Computed values

Formula & Space group & Theory & Volume [Å³/atom] \\
\hline
Mg5As3H & R3m & r²SCAN+rVV10 & 25.8 \\
ZnIn2Te4 & I-4 & HSEsol & 32.8 \\